Computed values

[r2SCAN] wurtzite GaN in P63mc, B on Ga's site next to interstitial Be, charge 0, C1 but nearly Cs symmetry, local vibrational mode: the 10th highest of 13, in a phonon gap: fraction of the mode's kinetic energy on one N atom 1.43 Å from the defect B atom = 0.21, proportion of the vibrational mode's kinetic energy localised on the boron of the defect = 0.15, fraction of the mode's kinetic energy on one N atom 1.65 Å from the defect Be atom = 0.13, kinetic energy distribution (KED) fraction for the more strongly contributing of 2 N atoms located 1.52 Å from the defect B = 0.11, fraction of the mode's kinetic energy on an N atom 1.52 Å from the defect's B (smaller fraction of 2 such atoms) = 0.10, proportion of the vibrational mode's kinetic energy localised on the beryllium of the defect = 0.07